Calculations on an interstitial chlorine atom in ordered Mg0.5Zn0.5O in Pmc21, #26 (an ordered alloy) with DD-RSH-CAM (remark: the guest may have taken a host atom's site) yield a nearest-neighbor Cl-Zn distance (charge state +1) of 2.37 Å and a nearest-neighbor Cl-Zn distance (charge state -1) of 2.33 Å.